Calculated properties

When NbAg3Zn2 in P4/mmm is calculated with r2SCAN, the average DOS within approximately ±0.2 eV of the Fermi level is 0.411 states/eV per atom.